Relaxed structures from a DFT study of Zn on Al's site near the interface of amorphous Al2O3 on amorphous InGa3Zn2O8

They can include metastable forms and reference structures, such as a clean host or a free molecule. Learned potentials proposed many of the starting structures, and made any amorphous part.

A periodic cell (Al51Ga30In10O158Zn21, net moment 1 μB), relaxed in r2SCAN:
270
Lattice="11 0 0 0 11 0 0 0 25.3497" pbc="T T T"
Ga 8.365 3.947 0.208
O 7.861 9.374 0.243
O 0.324 9.988 0.289
In 2.48 3.9 0.37
Zn 7.502 0.317 0.711
Zn 3.597 0.736 0.694
O 5.652 7.154 0.736
Ga 5.527 5.214 0.962
Ga 3.417 7.325 1.012
Ga 9.597 9.154 0.957
O 3.669 5.458 1.15
O 8.956 5.513 1.126
O 5.76 3.183 1.194
O 1.526 7.79 1.238
In 10.994 6.254 1.323
O 8.92 2.867 1.604
Zn 10.874 2.959 1.642
O 0.336 1.083 1.736
O 2.966 2.344 1.68
O 3.307 10.156 1.732
Zn 1.456 9.77 1.906
O 8.974 10.599 2.139
O 6.25 0.36 2.202
O 0.694 4.51 2.393
O 9.852 7.849 2.375
Ga 6.026 2.111 2.621
O 5.993 5.491 2.803
Zn 8.312 6.433 2.757
O 3.938 7.841 2.76
Ga 10.291 0.445 3.128
O 7.246 8.008 3.116
Zn 8.664 3.709 3.278
Ga 5.617 7.275 3.304
Ga 3.861 9.906 3.45
Ga 2.796 2.052 3.456
In 7.282 10.022 3.478
O 0.373 9.898 3.596
O 7.259 2.472 3.947
O 4.63 2.558 3.864
Zn 4.738 4.587 3.901
O 0.946 6.764 3.892
Ga 10.721 8.133 3.984
O 2.861 0.383 4.128
Ga 1.239 4.848 4.11
O 9.99 1.889 4.276
O 8.706 5.271 4.305
Zn 2.803 7.165 4.303
O 5.415 9.806 4.418
O 1.737 2.971 4.602
O 3.087 5.236 4.683
O 8.635 10.702 4.94
O 2.944 8.947 5.019
O 5.131 7.238 5.138
Zn 1.603 10.389 5.126
Ga 8.301 1.546 5.207
Ga 5.474 2.471 5.56
O 5.886 4.279 5.619
O 10.057 8.042 5.664
Zn 10.702 2.923 5.856
O 0.511 4.723 5.855
Ga 4.605 8.868 5.965
O 6.647 1.181 6.13
In 7.797 5.011 6.21
Zn 4.79 5.876 6.391
O 8.751 2.893 6.489
In 2.432 3.871 6.543
Zn 10.739 6.352 6.61
O 4.037 2.441 6.74
In 9.112 9.6 6.694
O 0.569 10.323 6.695
O 4.52 10.461 6.998
O 7.083 9.18 7.216
O 0.946 2.466 7.439
Ga 6.299 10.825 7.372
O 9.17 5.777 7.489
O 1.333 7.071 7.485
O 6.303 6.03 7.63
O 3.644 5.1 7.742
Zn 1.524 0.609 7.756
O 4.212 8.057 7.771
Ga 0.855 8.768 7.762
O 8.86 0.28 8.059
Ga 4.442 1.922 8.45
In 8.024 2.226 8.454
O 10.116 8.894 8.481
O 6.119 1.161 8.706
Zn 2.897 6.724 8.687
Ga 3.857 9.787 8.678
In 6.181 7.827 8.77
O 3.142 0.748 8.903
Ga 5.435 4.838 8.915
O 2.027 9.532 8.911
O 7.115 4.006 9.049
Ga 0.361 2.743 9.21
Zn 8.77 5.138 9.247
O 9.636 3.226 9.506
O 5.478 9.691 9.639
O 0.247 0.882 9.714
O 4.507 3.299 9.66
O 1.634 3.951 9.789
Ga 9.596 10.925 9.757
O 4.862 6.304 9.942
Ga 9.514 7.904 9.903
O 7.795 7.299 9.962
O 10.106 6.237 10.331
Zn 1.904 0.051 10.366
O 8.208 0.985 10.549
Zn 6.299 0.228 10.559
O 2.172 6.933 10.622
Ga 3.087 3.339 10.815
O 9.797 9.474 10.974
In 0.789 5.413 11.136
O 3.003 9.821 11.318
O 2.456 1.753 11.529
In 9.139 2.579 11.631
Zn 7.815 6.306 11.722
Ga 4.402 6.378 11.734
O 10.998 3.527 11.948
Ga 2.209 8.311 11.89
O 5.311 1.018 12.041
O 3.514 4.678 12.03
O 8.214 4.456 12.102
O 6.056 6.921 12.372
Zn 3.674 0.169 12.532
O 10.295 1.096 12.81
Ga 1.079 1.544 12.798
Ga 9.849 9.095 12.811
O 8.493 7.833 12.945
O 3.487 7.475 12.98
O 0.636 8.325 12.965
O 0.658 5.629 13.254
Ga 6.183 1.856 13.385
O 1.956 0.051 13.503
Ga 6.726 8.244 13.51
O 8.026 2.11 13.6
O 5.986 3.671 13.621
Al 0.084 4.04 13.669
Zn 4.111 4.137 13.753
Al 7.824 4.088 13.789
O 6.582 10.041 13.764
O 1.322 2.842 14.047
Al 0.733 7.047 14.234
O 9.723 10.036 14.384
O 9.556 4.009 14.543
Ga 9.452 0.961 14.566
O 7.494 5.63 14.702
Al 3.757 7.5 14.817
O 4.22 5.702 15.008
O 5.537 1.356 15.1
O 5.779 7.623 15.069
O 3.382 9.301 15.082
Al 2.013 10.464 15.144
O 2.102 6.794 15.259
O 10.345 7.29 15.252
Al 6.504 10.843 15.305
O 3.325 3.426 15.499
Al 5.903 5.788 15.588
Al 8.787 6.495 15.646
Al 1.497 2.505 15.823
O 8.101 0.367 15.907
O 10.575 1.907 15.867
Al 2.569 5.129 15.868
Al 9.969 8.994 15.852
O 2.332 0.946 16.026
Al 4.837 2.694 16.15
O 0.885 4.275 16.068
O 8.305 8.223 16.062
O 0.674 9.657 16.055
Al 9.896 3.595 16.367
O 5.897 4.111 16.425
O 5.777 9.804 16.509
Al 6.635 8.214 16.721
Al 4.106 9.363 16.72
O 9.014 5.18 16.806
O 8.2 2.859 16.985
O 4.102 7.65 16.991
O 6.724 6.384 17.138
Al 7.412 4.412 17.331
Al 8.074 1.197 17.485
O 4.417 1.925 17.642
O 2.687 5.318 17.616
O 2.938 10.179 17.633
O 1.671 2.52 17.789
Al 1.179 9.611 17.795
Al 2.781 1.008 17.909
O 10.485 3.461 18.182
Al 1.258 4.318 18.229
Al 2.962 6.988 18.153
O 10.294 9.113 18.208
O 6.648 0.591 18.341
O 1.485 7.943 18.258
O 9.469 0.821 18.509
O 0.229 5.794 18.513
O 6.946 8.518 18.458
O 0.991 0.201 18.614
Al 0.048 1.792 18.562
Al 7.287 6.785 18.912
Al 10.822 7.462 19.011
O 7.468 4.801 19.062
Zn 9.523 4.984 19.066
O 9.051 6.921 19.121
Al 5.232 1.527 19.196
Al 6.479 10.035 19.394
Al 9.556 10.264 19.392
O 4.82 9.333 19.644
O 3.506 0.908 19.651
O 3.559 6.818 19.779
O 1.931 4.28 20.021
O 6.041 2.875 20.138
O 6.029 6.446 20.115
O 0.569 1.903 20.283
O 8.055 10.06 20.253
Al 1.087 0.152 20.509
Al 6.175 4.687 20.509
O 5.789 0.42 20.625
O 2.194 9.733 20.603
O 0.27 7.454 20.726
Al 4.992 7.83 20.658
Al 3.884 10.453 20.688
Al 3.019 5.496 20.783
O 10.533 10.34 20.82
O 9.869 4.703 20.932
Al 1.43 3.06 21.235
O 4.441 4.589 21.354
Al 6.604 1.766 21.483
Al 1.832 8.15 21.566
O 6.344 8.563 21.628
Al 0.2 5.799 21.665
O 1.967 6.288 21.938
O 3.7 8.236 21.906
Al 7.712 9.524 21.915
O 8.3 2.23 21.96
O 7.231 4.83 22.023
Al 8.81 3.985 22.127
O 2.827 2.416 22.178
O 1.119 0.393 22.305
O 0.714 4.047 22.459
O 4.012 10.918 22.507
Al 4.216 3.394 22.647
Al 10.734 10.181 22.629
O 9.209 9.036 22.747
O 5.706 2.453 22.846
O 7.176 0.041 22.88
Al 2.593 0.849 23.046
O 10.23 6.081 23.103
O 0.921 8.837 23.072
Al 6.664 5.758 23.44
O 5.088 6.372 23.427
Al 8.488 1.269 23.481
Al 4.292 7.889 23.502
Al 9.398 7.485 23.636
Al 5.453 10.761 23.561
O 10.03 0.482 23.882
O 9.278 3.802 23.884
Al 0.027 4.253 24.035
O 7.697 7.089 24.027
O 5.467 9.107 24.176
O 4.095 3.485 24.406
O 2.161 0.708 24.711
O 2.966 8.017 24.659
Al 5.757 2.594 24.763
O 6.688 4.568 24.82
Al 1.142 8.435 24.825
O 5.179 0.856 24.916
O 7.576 1.899 24.86
O 0.486 2.753 25.055
O 1.004 5.282 25.087
O 10.341 7.809 25.097
Al 6.683 8.167 25.078
Al 0.441 0.869 25.217

A periodic cell (Al51Ga30In10O158Zn21, net moment 1 μB), relaxed in r2SCAN:
270
Lattice="11 0 0 0 11 0 0 0 25.3497" pbc="T T T"
Ga 8.408 3.889 0.22
O 7.895 9.376 0.203
O 0.25 9.917 0.288
In 2.52 3.942 0.471
Zn 3.574 0.707 0.695
Zn 7.578 0.317 0.777
O 5.921 7.134 0.924
Ga 9.585 9.077 0.928
Ga 5.593 5.229 0.977
O 3.724 5.518 1.139
Ga 3.272 7.332 1.055
O 5.765 3.172 1.218
O 8.949 5.444 1.174
In 10.948 6.184 1.23
O 1.438 7.756 1.219
O 9.004 2.801 1.596
O 2.952 2.307 1.688
Zn 10.952 2.869 1.692
O 3.262 10.116 1.715
O 0.343 0.975 1.763
Zn 1.401 9.833 1.913
O 6.261 0.336 2.205
O 8.962 10.542 2.15
O 0.81 4.473 2.308
O 9.854 7.786 2.324
Ga 6.021 2.084 2.637
O 3.932 7.836 2.731
O 6.015 5.433 2.84
Zn 8.309 6.392 2.799
Ga 10.249 0.386 3.177
Ga 5.642 7.255 3.185
Zn 8.708 3.647 3.272
O 7.298 7.967 3.294
Ga 3.83 9.865 3.434
Ga 2.803 2.023 3.475
In 7.274 9.998 3.513
O 0.347 9.846 3.605
O 7.276 2.45 3.935
O 4.631 2.522 3.881
O 0.984 6.73 3.865
Ga 10.726 8.067 3.95
Zn 4.774 4.564 3.953
O 2.824 0.343 4.105
Ga 1.254 4.825 4.077
O 9.989 1.891 4.261
O 8.75 5.206 4.312
Zn 2.85 7.123 4.345
O 5.389 9.804 4.395
O 1.714 2.945 4.582
O 3.09 5.179 4.678
O 8.681 10.701 4.926
O 2.931 8.928 5.011
O 5.058 7.212 5.065
Zn 1.583 10.348 5.129
Ga 8.299 1.535 5.218
Ga 5.467 2.432 5.583
O 10.055 8.007 5.631
O 5.901 4.236 5.656
O 0.515 4.713 5.824
Zn 10.706 2.918 5.851
Ga 4.613 8.857 5.939
O 6.646 1.134 6.11
In 7.817 4.977 6.213
Zn 4.817 5.896 6.388
O 8.76 2.86 6.506
In 2.433 3.88 6.53
Zn 10.745 6.338 6.599
O 4.012 2.424 6.732
In 9.129 9.575 6.69
O 0.544 10.304 6.694
O 4.53 10.449 6.976
O 7.089 9.163 7.177
O 0.948 2.467 7.434
O 1.359 7.051 7.447
Ga 6.305 10.805 7.398
O 9.194 5.735 7.489
O 6.322 6.035 7.617
Zn 1.503 0.6 7.745
O 3.663 5.1 7.727
O 4.223 8.047 7.754
Ga 0.858 8.738 7.755
O 8.833 0.249 8.085
Ga 4.426 1.924 8.448
In 8.031 2.228 8.485
O 10.121 8.83 8.456
Ga 3.856 9.783 8.649
O 6.114 1.184 8.689
Zn 2.897 6.712 8.691
In 6.19 7.83 8.754
O 3.136 0.731 8.874
Ga 5.436 4.841 8.904
O 2.028 9.518 8.89
O 7.117 4.016 9.043
Ga 0.364 2.75 9.203
Zn 8.766 5.151 9.261
O 9.647 3.239 9.532
O 4.497 3.306 9.648
O 5.504 9.722 9.583
O 0.241 0.885 9.705
O 1.615 3.971 9.793
Ga 9.574 10.959 9.791
O 4.859 6.31 9.932
Ga 9.512 7.913 9.916
O 7.79 7.313 9.96
Zn 1.903 0.04 10.342
O 10.086 6.242 10.357
Zn 6.291 0.258 10.549
O 8.196 1.036 10.557
O 2.143 6.931 10.612
Ga 3.078 3.36 10.805
O 9.778 9.495 10.973
In 0.76 5.404 11.173
O 3.018 9.813 11.284
O 2.445 1.756 11.469
In 9.156 2.628 11.666
Zn 7.81 6.338 11.731
Ga 4.399 6.395 11.727
Ga 2.191 8.319 11.868
O 5.3 1.041 12.025
O 0.021 3.532 12.044
O 3.511 4.693 12.024
O 8.179 4.481 12.095
O 6.045 6.96 12.369
Zn 3.655 0.193 12.492
Ga 1.046 1.577 12.728
O 10.271 1.078 12.794
Ga 9.833 9.151 12.833
O 3.47 7.488 12.963
O 8.483 7.873 12.953
O 0.618 8.373 12.952
O 0.64 5.678 13.259
O 1.938 0.066 13.438
Ga 6.168 1.882 13.37
Ga 6.714 8.281 13.513
O 8.008 2.131 13.595
O 5.96 3.695 13.629
Al 0.172 4.081 13.832
Al 7.811 4.116 13.788
Zn 4.081 4.163 13.757
O 6.569 10.077 13.771
O 1.4 2.788 14.006
Al 0.702 7.105 14.228
O 9.688 10.073 14.421
O 9.523 4.019 14.53
Ga 9.445 0.995 14.567
O 7.473 5.664 14.7
Al 3.731 7.525 14.796
O 4.184 5.729 15.012
O 5.516 1.392 15.088
O 5.745 7.655 15.065
O 3.381 9.336 15.051
Al 2.012 10.499 15.076
O 2.077 6.848 15.246
O 10.335 7.346 15.275
Al 6.487 10.884 15.307
O 3.299 3.472 15.529
Al 5.876 5.824 15.579
Al 8.768 6.552 15.621
O 0.804 4.333 15.743
Al 1.525 2.53 15.79
Al 2.486 5.167 15.841
O 8.073 0.436 15.918
O 10.581 1.947 15.883
Al 9.95 9.045 15.921
O 2.348 0.956 16.007
O 8.266 8.264 16.032
O 0.692 9.694 15.988
Al 4.833 2.74 16.129
Al 9.906 3.674 16.346
O 5.895 4.15 16.414
O 5.754 9.844 16.514
Al 6.617 8.248 16.71
Al 4.084 9.38 16.691
O 9.034 5.263 16.806
O 8.226 2.946 17.014
O 4.039 7.666 16.975
O 6.706 6.424 17.134
Al 7.405 4.499 17.322
Al 8.071 1.28 17.479
O 4.424 1.961 17.618
O 2.459 5.359 17.601
O 2.94 10.183 17.65
O 1.689 2.583 17.739
Al 1.167 9.635 17.714
Al 2.788 1.037 17.867
O 10.218 9.19 18.047
O 10.581 3.593 18.13
Al 2.876 7.015 18.119
O 1.359 7.921 18.132
O 6.651 0.672 18.356
O 6.927 8.57 18.439
O 9.47 0.901 18.502
Al 0.064 1.85 18.473
Al 1.281 4.345 18.529
O 0.989 0.221 18.552
Al 7.312 6.847 18.916
Al 10.763 7.471 18.981
O 7.377 4.84 19.055
O 9.06 6.945 19.108
Al 5.221 1.614 19.181
Zn 9.424 4.924 19.153
Al 6.481 10.089 19.342
Al 9.538 10.306 19.32
O 0.366 5.781 19.413
O 3.497 0.99 19.63
O 3.563 6.836 19.71
O 4.84 9.389 19.679
O 2.177 4.135 20.103
O 6.049 6.521 20.147
O 0.629 1.931 20.2
O 5.967 2.947 20.185
O 8.046 10.105 20.236
Al 1.137 0.186 20.434
Al 6.162 4.759 20.522
O 5.755 0.488 20.632
O 0.278 8.082 20.614
Al 4.988 7.876 20.658
O 2.307 9.836 20.65
O 10.578 10.339 20.733
Al 3.972 10.587 20.682
Al 3.011 5.574 20.793
O 9.83 4.266 20.896
Al 1.538 2.944 21.268
Al 0.115 5.508 21.394
Al 6.542 1.834 21.511
O 4.425 4.723 21.487
Al 1.87 8.286 21.583
O 1.709 6.417 21.663
O 6.294 8.6 21.703
O 3.685 8.077 21.947
Al 7.686 9.547 21.896
O 8.23 2.192 22.039
O 7.209 4.831 22.044
O 1.098 0.486 22.247
Al 8.755 3.939 22.183
O 2.899 2.362 22.259
O 0.798 4.027 22.424
O 4.034 10.862 22.536
O 10.026 6.204 22.563
Al 10.732 10.229 22.583
Al 4.215 3.448 22.716
O 9.215 9.105 22.684
O 5.694 2.497 22.898
O 7.138 10.993 22.929
Al 2.595 0.774 23.063
O 0.957 8.939 23.072
Al 8.434 1.181 23.504
Al 6.694 5.749 23.482
Al 9.4 7.493 23.462
Al 4.301 7.868 23.561
Al 5.449 10.712 23.624
O 5.127 6.373 23.665
O 10.023 0.467 23.865
O 9.357 3.866 23.9
Al 0.138 4.001 24.03
O 7.732 7.098 23.991
O 5.443 9.075 24.278
O 4.09 3.512 24.471
O 2.131 0.543 24.709
O 2.928 7.989 24.67
Al 5.752 2.589 24.8
O 6.741 4.535 24.841
Al 1.103 8.425 24.802
O 5.152 0.86 24.926
O 7.59 1.882 24.889
O 0.987 5.19 25.005
O 10.35 7.707 24.96
O 0.526 2.611 25.066
Al 6.732 8.135 25.089
Al 0.422 0.773 25.228

A periodic cell (Al51Ga30In10O158Zn21, charge -1), relaxed in r2SCAN:
270
Lattice="11 0 0 0 11 0 0 0 25.3497" pbc="T T T"
Ga 8.411 3.966 0.212
O 7.881 9.369 0.226
In 2.479 3.908 0.33
O 0.295 10.004 0.289
Zn 7.503 0.297 0.731
Zn 3.594 0.764 0.692
O 5.917 7.124 0.911
Ga 9.602 9.151 0.943
Ga 5.561 5.204 0.963
Ga 3.282 7.309 1.025
O 3.698 5.489 1.096
O 5.766 3.156 1.201
O 8.964 5.524 1.15
O 1.471 7.825 1.245
In 10.977 6.26 1.295
O 8.955 2.87 1.594
Zn 10.909 2.995 1.575
O 0.329 1.104 1.704
O 2.958 2.368 1.675
O 3.288 10.19 1.734
Zn 1.435 9.855 1.897
O 8.964 10.597 2.145
O 6.254 0.349 2.219
O 0.704 4.538 2.376
O 9.859 7.856 2.368
Ga 6.027 2.103 2.638
O 3.938 7.851 2.697
O 5.991 5.426 2.823
Zn 8.336 6.431 2.797
Ga 10.279 0.477 3.101
Ga 5.642 7.256 3.129
Zn 8.697 3.679 3.285
O 7.287 7.979 3.29
Ga 3.85 9.931 3.445
Ga 2.788 2.075 3.452
In 7.286 10.011 3.505
O 0.359 9.931 3.588
O 4.627 2.551 3.875
Zn 4.745 4.589 3.949
O 0.985 6.789 3.894
O 7.265 2.47 3.953
Ga 10.747 8.148 3.971
O 2.841 0.406 4.123
Ga 1.229 4.868 4.102
O 9.974 1.904 4.265
O 8.731 5.239 4.322
Zn 2.866 7.159 4.304
O 5.402 9.838 4.412
O 1.706 2.975 4.591
O 3.073 5.209 4.689
O 5.042 7.228 5.041
O 2.933 8.969 4.987
O 8.633 10.707 4.963
Zn 1.589 10.403 5.121
Ga 8.294 1.543 5.222
Ga 5.459 2.461 5.575
O 5.883 4.265 5.657
O 10.075 8.052 5.652
Zn 10.705 2.929 5.845
O 0.502 4.733 5.848
Ga 4.607 8.867 5.926
O 6.638 1.177 6.138
In 7.8 4.99 6.219
Zn 4.799 5.928 6.384
O 8.76 2.875 6.508
In 2.43 3.89 6.53
Zn 10.73 6.359 6.604
O 4.012 2.436 6.739
In 9.114 9.593 6.706
O 0.56 10.323 6.696
O 4.519 10.452 6.979
O 7.08 9.177 7.204
O 0.942 2.477 7.438
Ga 6.291 10.819 7.381
O 9.172 5.766 7.493
O 1.342 7.062 7.463
O 6.305 6.051 7.619
Zn 1.51 0.616 7.747
O 3.656 5.112 7.731
O 4.214 8.046 7.745
Ga 0.851 8.755 7.75
O 8.847 0.264 8.09
Ga 4.426 1.923 8.451
In 8.023 2.224 8.483
O 10.118 8.855 8.475
Ga 3.85 9.777 8.649
O 6.106 1.169 8.706
Zn 2.879 6.718 8.704
In 6.179 7.834 8.768
O 3.133 0.732 8.879
Ga 5.414 4.846 8.894
O 2.027 9.512 8.898
O 7.101 4.016 9.015
Ga 0.355 2.744 9.209
Zn 8.756 5.144 9.256
O 9.636 3.236 9.534
O 5.477 9.705 9.609
O 0.243 0.881 9.71
O 4.488 3.305 9.651
O 1.61 3.958 9.807
Ga 9.581 10.946 9.797
O 4.847 6.309 9.942
Ga 9.51 7.913 9.926
O 7.784 7.32 9.969
Zn 1.904 0.025 10.347
O 10.067 6.233 10.365
Zn 6.287 0.24 10.557
O 8.194 1.018 10.56
O 2.108 6.917 10.614
Ga 3.072 3.341 10.817
O 9.787 9.486 10.991
In 0.74 5.386 11.184
O 3.004 9.79 11.296
O 2.449 1.73 11.479
In 9.161 2.596 11.678
Zn 7.837 6.319 11.736
Ga 4.423 6.366 11.746
Ga 2.191 8.289 11.882
O 5.299 1.01 12.041
O 0.019 3.507 12.048
O 3.524 4.669 12.033
O 8.185 4.455 12.095
O 6.068 6.925 12.38
Zn 3.659 0.153 12.51
Ga 1.052 1.53 12.741
O 10.277 1.033 12.791
Ga 9.846 9.134 12.855
O 3.485 7.464 12.964
O 8.497 7.854 12.954
O 0.621 8.342 12.97
O 0.626 5.652 13.268
Ga 6.177 1.844 13.387
O 1.943 0.026 13.456
Ga 6.731 8.246 13.533
O 8.017 2.089 13.594
O 5.978 3.66 13.626
Al 0.179 4.048 13.843
Zn 4.099 4.117 13.762
Al 7.821 4.09 13.791
O 6.573 10.043 13.778
O 1.411 2.755 14.001
Al 0.694 7.074 14.25
O 9.527 3.971 14.527
O 9.712 10.037 14.453
Ga 9.449 0.951 14.576
O 7.483 5.636 14.7
Al 3.742 7.494 14.808
O 4.197 5.693 15.002
O 5.521 1.356 15.102
O 5.752 7.619 15.074
O 3.398 9.304 15.056
Al 2.021 10.455 15.098
O 2.086 6.813 15.239
O 10.335 7.307 15.306
Al 6.488 10.843 15.32
O 3.314 3.429 15.521
Al 5.886 5.786 15.585
O 0.821 4.296 15.736
Al 8.765 6.519 15.658
Al 1.533 2.492 15.788
Al 2.505 5.132 15.83
O 8.074 0.391 15.921
O 10.587 1.904 15.862
O 2.354 0.921 16.009
O 8.266 8.236 16.042
Al 9.963 9.009 15.979
O 0.719 9.632 16.009
Al 4.833 2.697 16.154
Al 9.894 3.612 16.347
O 5.895 4.111 16.419
O 5.753 9.8 16.52
Al 6.621 8.21 16.727
Al 4.084 9.342 16.709
O 9.029 5.196 16.798
O 8.212 2.886 16.998
O 4.031 7.627 16.973
O 6.723 6.383 17.132
Al 7.41 4.442 17.331
Al 8.062 1.227 17.489
O 4.415 1.917 17.641
O 2.516 5.313 17.577
O 2.933 10.148 17.65
O 1.693 2.547 17.727
Al 1.159 9.599 17.753
Al 2.777 0.993 17.883
O 10.235 9.193 18.044
O 10.568 3.522 18.116
Al 2.885 6.965 18.138
O 1.384 7.907 18.234
O 6.642 0.613 18.352
O 9.463 0.87 18.506
Al 0.057 1.814 18.488
Al 1.336 4.283 18.509
O 6.927 8.523 18.451
O 0.993 0.21 18.56
Al 7.349 6.803 18.918
O 9.098 6.9 19.031
O 7.401 4.787 19.057
Zn 9.49 4.889 19.128
Al 10.823 7.375 19.095
Al 5.212 1.542 19.203
O 0.454 5.663 19.309
Al 9.547 10.277 19.339
Al 6.474 10.039 19.369
O 3.486 0.907 19.648
O 3.616 6.767 19.707
O 4.822 9.333 19.655
O 2.289 4.053 20.049
O 0.62 1.94 20.209
O 5.995 2.881 20.174
O 6.094 6.483 20.155
O 8.052 10.052 20.232
Al 1.11 0.175 20.451
Al 6.189 4.709 20.513
O 5.768 0.419 20.628
Al 5.001 7.827 20.647
O 2.211 9.741 20.605
Al 3.897 10.463 20.684
Al 3.079 5.484 20.776
O 0.159 7.68 20.799
O 10.533 10.409 20.764
O 9.737 4.652 20.996
Al 1.542 2.977 21.256
Al 0.166 5.801 21.405
Al 6.578 1.76 21.49
O 4.506 4.67 21.468
Al 1.794 8.166 21.56
O 6.313 8.579 21.678
O 1.912 6.304 21.77
O 3.696 8.145 21.91
Al 7.718 9.505 21.896
O 8.274 2.181 21.987
O 7.187 4.795 22.063
O 2.912 2.366 22.232
Al 8.741 3.923 22.174
O 1.138 0.443 22.252
O 0.769 4.039 22.361
O 4.026 10.847 22.525
Al 10.746 10.204 22.568
Al 4.261 3.398 22.678
O 9.234 9.042 22.707
O 5.725 2.427 22.879
O 7.174 10.99 22.896
Al 2.616 0.799 23.049
O 10.374 6.096 23.026
O 0.95 8.905 23.081
Al 8.469 1.197 23.485
Al 6.683 5.745 23.471
Al 4.293 7.899 23.525
O 5.135 6.412 23.646
Al 9.469 7.47 23.556
Al 5.467 10.715 23.587
O 10.049 0.484 23.847
O 9.303 3.876 23.89
Al 0.054 4.416 23.897
O 7.766 7.068 23.98
O 5.471 9.079 24.245
O 4.133 3.495 24.431
O 2.154 0.672 24.706
O 2.947 8.03 24.671
Al 5.784 2.57 24.783
O 6.724 4.544 24.841
Al 1.121 8.475 24.82
O 5.182 0.836 24.922
O 7.597 1.863 24.866
O 0.523 2.798 25.001
O 1.037 5.328 25.061
O 10.347 7.805 25.061
Al 6.739 8.118 25.069
Al 0.434 0.904 25.176
